[r²SCAN] monoclinic In₃AuCa₂ [#8]: avg. 1NN shell distance (In site) = 3.081 Å